Calculations on SnZr2O5 (P21/c, no. 14) with DFT-HSE06 yield a theoretical Eg (direct) of 3.33 eV.

Calculations on ScHgCsTe3 (Cmcm, no. 63) with DFT-r2SCAN (remark: without LO-TO splitting) yield a highest optical phonon frequency at Γ of 214 1/cm.

With r²SCAN+rVV10, we obtain for AgBa2F7 (P-1, no. 2) a theoretical electronic band gap of 1.0 eV.

With phonons alone in PBEsol, at 300 K, we obtain for Sc3Ru3SiAs2 (P-62m) an electronic mean free path ℓ at room temperature of 8.1 nm.

Calculations on Li2CaGeO4 (I-42m) with DFT-r2SCAN yield a density of 3.65 g/cm³, an E_hull (compound itself excluded from the hull) of -15 meV/atom and a cohesive energy of 4.99 eV per atom.

With DFT-r2SCAN, we obtain for TeIBr (P21/m, no. 11) an electric field gradient Vzz at the I site of 105.26 10²¹ V/m², an I quadrupolar asymmetry parameter ηQ of 0.02 and a frequency of the upper ¹²⁷I NQR line of 525.3 MHz.

With DFT-r2SCAN, we obtain for PdCaSb (Pnma, no. 62) a solar absorptance of a flat surface of 55 %, a localized surface plasmon resonance quality factor −ε1/ε2 at 350 nm of 0.00, an optical reflectivity at a wavelength of 350 nm of 38 %, a light transmittance τv of a layer of thickness 10 nm under daylight illumination of 45 %, a ΔR between polarizations at 350 nm of 10 points and a middle principal plasma frequency normalised by the highest of 0.76.

With DFT-r2SCAN, we obtain for BaBr2Cl4 (I4/mmm, no. 139) a magnetization M of 0.0 μ_B/atom.

With a learned potential, Reuss's bound at 300 K, on a structure that the potential relaxed and DFT didn't, we obtain for Pt2AlTaO8 (Immm) a MLIP-predicted bulk modulus (Reuss average) at room temperature of 250.9 GPa.

With DFT-PBEsol, we obtain for HoBiThO2 (I4mm) (remark: 4f levels left out) a theoretical electronic band gap of 0.4 eV.

With r²SCAN+rVV10, we obtain for MgAl2Cl6 (R-3) a magnetization M of 0.0 μ_B/atom.

Calculations on NaC8 (P6/mmm, no. 191) with DFT-r2SCAN yield a density of 2.06 g/cm³, an E_hull (compound itself excluded from the hull) of 4 meV/atom, a cohesive energy of 6.88 eV per atom and a density of states at the Fermi energy of 0.20 per eV per atom.